Computed values

InSb3STeSe4 (Cm, monoclinic) | optB88-vdW (remark: doubtful: it includes the strain energy of another functional's geometry) | energy of mixing from InSb3STe5 and InSb3SSe5 in the Cm structure: -0.803 meV/atom